C₂₀H₁₅N₃O₂ (P-1, triclinic) was studied in r2SCAN+rVV10, where its electrons per atom (filled shells, N 2p) equals 3.6 and its band centre from the valence band top (filled shells, N 2p) equals -4.73 eV.